DFT results

AuMn3Ti2 (P63/mmc); r2SCAN; bulk modulus 209 GPa
BiLiCs2Cl6 (Fm-3m); vdW-DF-cx; bulk modulus 23 GPa
IrTa2O6 (P-3m1); PBEsol; bulk modulus 272 GPa
La2AgPb (Fm-3m); SG4; bulk modulus 56 GPa
Sn5RuU (P4/mmm); PBEsol; bulk modulus 95 GPa
Sr2CPNIBr (Pm); MACE-MPA-0 (machine-learned potential); bulk modulus 28 GPa
B20 AlPt; PBEsol; bulk modulus 203 GPa
CuAl (Pm-3m), on the lattice of NiAl; r2SCAN (remark: doubtful); bulk modulus 201 GPa